crystal	space group	case	method	remark	result
the reaction O2* → 2 O* on Ru(10-15) precovered with 0.6 cymene per nm²	-	1.69 nm² cell, cymene: p-cymene	rev-vdW-DF2	not checked against measurements; an adsorbed state may be short-lived; it may split as it lands; the search may have missed a lower arrangement of the layer	reaction energy for separately adsorbed reactants and products -3.47 eV
perovskite PbTiO3 with 6 Zr for Ti in 8 formula units	-	one quasi-random cell, stress-free, space group Cc, pseudocubic axes a ≤ b ≤ c, single domain at 0 K and fixed strain	DFT-PBEsol	the same calculation in r2SCAN+rVV10 missed its lab check; the cell is polar, so this may be a frozen ferroelectric's response	lowest principal static k-value 45.5; intermediate principal component of the diagonalized static dielectric tensor 102; ε_static (largest eigenvalue) 114
InAlP2	P-4m2	interstitial Fe	r²SCAN with HSE06 band edges	a lower state may be missing; less sure for a partly filled d or f shell; a charge may not be stable; an unsure finite-size correction	(2+/3+) defect level above the top of the valence band 0.00 eV; (2+/3+) defect level below the bottom of the conduction band 2.27 eV
niobium-doped 2H-MoTe₂ (P63/mmc) at a doping level of 5.4×10²⁰ atoms/cm³ (4.17% Mo-site substitution)	-	bulk layered crystal, periodic array of neutral dopants, at the undoped r2SCAN+rVV10 lattice, no spin-orbit coupling	TASK on r²SCAN+rVV10 geometries	not checked against measurements; the sampled k-points may miss some valleys	Fermi level position below the valence band maximum of the undoped host at the same hole concentration with a jellium background 0.131 eV
the reaction SiH3N(CH3)2* → N(CH3)2* + SiH3* on Ru/Si-terminated CsCl-type RuSi(110) precovered with 6.2 CO per nm²	-	0.97 nm² cell	harmonic transition-state theory on rev-vdW-DF2	this method missed its lab check on clean surfaces' barriers; the surface itself rearranges; no saddle was found on the path; may be too fast, as any rise to the separated fragments isn't counted	base-10 logarithm of the reaction probability per incident gas molecule at 300 °C, if not blocked by the layer -0.1
a-GaZnO (Ga:Zn = 2:1)	-	Zn atom (bonded to 4 O; 2.78 Å from the defect) at interstitial H (charge -1; as a hydroxyl; nearest metals Ga at 2.3 Å, Zn at 2.5 Å, Ga at 2.7 Å, Zn at 2.8 Å and Ga at 2.9 Å)	HSE06 on r²SCAN geometries	such values missed their lab check; a learned potential made the glass; metals trap two of the electrons	⁶⁷Zn NQCC (C_Q) 31.3 MHz
TiBr4 adsorbed on Al-terminated Al3Ti(110) precovered with 3.6 CH3CH(CH2)CH3 per nm²	-	1.4 nm² cell	rev-vdW-DF2	the program warned about an electronic state; an adsorbed state may be short-lived	Bader charge on the adsorbate (net) -0.19 e; work function change upon adsorption, ΔΦ 0.41 eV; top harmonic vibrational frequency of the adsorbed species 374 cm⁻¹
monoclinic HfO2	P21/c	Ca on Hf's site next to a vacancy of O, charge 0, on the O site with 3 Hf at 2.04 to 2.14 Å	DFT-r2SCAN	-	Bader charge of one O atom 2.2 Å from the defect center -1.29 e; Bader charge of one O atom 2.3 Å from the defect center -1.29 e; mean Bader charge per atom for 2 O atoms lying 2.5 Å from the defect center -1.34 e; Bader charge of one Hf atom 2.8 Å from the defect center 2.59 e; Bader charge of one O atom 2.8 Å from the defect center -1.32 e; Bader charge on a single O atom at 3.1 Å from the defect centre, the lower of 2 distinct values there -1.38 e
clean Mo(110) surface	-	surface Mo atom (bonded to 10 Mo, and to 2 C of the adsorbate; 0.1 Å above the adsorbate-free surface's top heavy atom) beside intact adsorbed RuCp2, coverage 0.89 per nm²	r²SCAN ΔSCF on r²SCAN+rVV10 geometries	its lab check passed, but had no case like this; partly dissociated, with a bond stretched by over 18%	Mo 3d5/2 core-level binding energy (CLBE, Fermi-level reference, aligned to one measured peak) 227.83 eV; binding energy offset of the molybdenum 3d5/2 photoemission peak from the substrate's own peak -0.07 eV; initial-state contribution to the Mo 3d5/2 core-level shift relative to the substrate peak 0.02 eV; relaxation contribution to the Mo 3d5/2 chemical shift with respect to the substrate peak -0.09 eV
aqueous conversion of [Pb(CH2N5)(OH)(H2O)3] (roughly square pyramidal, singlet, ligand bound by 1 ring N) to [Pb(CH2N5)(OH)(H2O)] (trigonal pyramidal, singlet, ligand bound by 1 ring N)	-	balanced by liquid water; ligand, in any protonation state: 5-aminotetrazolate	LC-ωPBE-D3(BJ)/SMD//B3LYP-D4 with no outer waters	not checked against measurements	standard Gibbs energy change at 25 °C -16.4 kJ mol⁻¹
Se site substituted by NO in free-standing 2D 1T-PtSe₂	-	-	rev-vdW-DF2	-	stable charge state at midgap Fermi level 0.00 e
cubic Cu (copper)	Fm-3m	randomly placed Co atoms on Cu sites, 2.9 per 100 lattice sites, begun with parallel moments, atoms at rest, averaged over directions	r²SCAN + Kubo-Greenwood on PBEsol geometries	over 15% unsure, as the sampled cells differ; functionals differ widely on it; a cell was relaxed with other moments than it ended with; this functional tends to overestimate metals' moments	spin-up residual resistivity (spin parallel to the initial moments) 0.36 μΩ-cm; ρ_0↓ (↓ = spin antiparallel to the starting moments) 22 μΩ-cm
a-Si:H supercell of composition H₁₂Si₁₀₈ (hydrogen atomic fraction 10%)	-	reaction Si-H + CH3OH → Si-OCH3 + H2 of one molecule with one Si-H bond, at one 1.5 Å bond picked for a low transition state, with the attacked Si bonded to H at 1.50, Si at 2.32, Si at 2.36 and Si at 2.37 Å, and the leaving H to 1 Si	PBE0-D3(BJ) on r²SCAN+rVV10 geometries	barely checked against measurements; a learned potential made the glass; some cells of the glass have a lower form; probably about 0.2 eV too low, to judge by coupled cluster on molecules	TS energy (relative to the isolated molecule and bare glass) 1.25 eV
decomposition of chemisorbed or physisorbed Hf(NH₂)F to surface-bound Hf(NH₂) and F on Hf/N-terminated HfN(100)	-	-	rev-vdW-DF2	this method puts whole depositions too far uphill	reaction energy for separately adsorbed reactants and products 1.02 eV
bare Al(111) surface	-	ordered monolayer of the thiol C8H18S (R-SH → RS* + ½ H2, R = octyl), 4.15 molecules per nm², 2 per cell	BEEF-vdW on rev-vdW-DF2 geometries	not checked against measurements; a thicker slab binds a little more weakly	grafting energy per molecule from the vapour onto the ungrafted surface (favourable when negative) -1.52 eV
a-InZnO (In:Zn = 2:1)	-	O atom (bonded to 3 In at 2.04 to 2.09 Å) (the higher in coupling of 2 such), defect-free, quenched sample 3	r²SCAN with semicore states	such values missed their lab check; a learned potential made the glass	¹⁷O quadrupole coupling C_Q (eQV_zz/h) 6.22 MHz
HF-containing peracetic acid (aq) oxidation of the Si-Ge bond of SiH(GeH₃)(OH)-GeH₃ (SiGe cluster model)	-	3 further explicit waters, etchant at 1 mol/L, its parts already together, multistep oxidation	r²SCAN-D4/SMD//B3LYP-D4	this method missed its lab check	G(reactant complex) − G(separated reactants) at 25 °C 15.8 kJ mol⁻¹; G(TS1) − G(separated reactants) for Si–O bond formation with H transfer at 25 °C 60.6 kJ mol⁻¹; G(adduct intermediate) − G(separated reactants) at 25 °C 51.1 kJ mol⁻¹; Gibbs energy of the second transition state relative to the separated reactants, Ge-O forms, Si-Ge breaks, O-O breaks and 2 H transfers, 25 °C 41.1 kJ mol⁻¹; Gibbs energy ΔG of the post-reactive complex relative to the reactants at infinite separation (25 °C) -430.6 kJ mol⁻¹
gaseous Ge(dmae)2	-	name: bis(2-dimethylaminoethoxo)germanium	G0W0@ωB97X-D3(BJ)//ωB97X-D3(BJ)	-	binding energy of occupied level 1, counted from the highest, with levels of like energy grouped 7.4 eV; binding energy of occupied level 2, counted from the highest, with levels of like energy grouped 8.8 eV; binding energy of occupied level 3, counted from the highest, with levels of like energy grouped 9.2 eV; binding energy of occupied level 4, counted from the highest, with levels of like energy grouped 9.6 eV; binding energy of occupied level 5, counted from the highest, with levels of like energy grouped 10.0 eV; binding energy of occupied level 6, counted from the highest, with levels of like energy grouped 10.2 eV
bare amorphous Al₂O₃ substrate	-	Br atom (bonded to Al of the surface) of reacted HBr (split into Br (on Al) and H (on O)), coverage 0.90 per nm²	PBEsol ΔSCF on r²SCAN+rVV10 geometries	not checked against measurements; one small patch, and a learned potential made the glass; other products may be lower	Br 3d5/2 XPS chemical shift referenced to the Br atom bonded to H in the free HBr molecule -2.73 eV
dissociative (e,2e) reaction of gas-phase C₂F₅CH₂OH leading to neutral CF₃CF₂CHOH and the H⁺ ion	-	parent molecule: 2,2,3,3,3-pentafluoro-1-propanol	CCSD(T)//ωB97X-D3(BJ)	-	E_th (thermochemical, 0 K) 17.66 eV
zincblende Si₀.₅Ge₀.₅	-	pair made of a germanium-site vacancy and an interstitial hydrogen atom (V_Ge–Hᵢ), an ordered alloy, net spin 0 μB at charge -1 and 1 μB at charge -2	HISS	the same atoms are lower as another defect; the spin is unsure; this method missed its lab check	(2−/−) defect level above the top of the valence band 1.11 eV; (2−/−) defect level below the bottom of the conduction band 0.24 eV
a free-standing (-201) film of 6 cation layers cut from β (C2/m) Ga2O3	-	indexed on a 12.2 × 3.0 × 5.8 Å cell, 2×1 cell, with 2 × (O added as a peroxide) on each face per 45 Å² cell	r²SCAN+rVV10	not checked against measurements	separation of cation layers 1 and 2 (layer 1 outermost, mean of the two faces) 2.056 Å; separation of cation layers 2 and 3 (layer 1 outermost, mean of the two faces) 2.798 Å; separation of cation layers 3 and 4 (layer 1 outermost, mean of the two faces) 1.862 Å
bare In₀.₅Ga₀.₅As (110) substrate	-	O atom (bonded to Ru, and to As and In of the surface) of intact adsorbed RuO4, coverage 0.69 per nm²	r²SCAN on r²SCAN+rVV10 geometries	the alloy is an ordered stand-in; a bond of the surface opens	Q_Bader of O (ground state) -1.00 e
amorphous multicomponent oxide with In, Ga and Zn cations in a mole ratio of 10:1:1	-	hydroxyl's O at interstitial H (charge -1; with two electrons trapped on metals)	r²SCAN ΔSCF	a learned potential made the glass; without the cell's charged background, about 0.2 eV higher per unit of positive charge; most sites may ionize in a larger cell; some sites aren't minima in HSE06; most sites include a lasting rearrangement of the glass; most sites are probably less stable than at charge +1	site-averaged O 1s CLS in 3-fold indium coordination (10 sites, site BE minus mean O BE in the defect-free film) 1.43 eV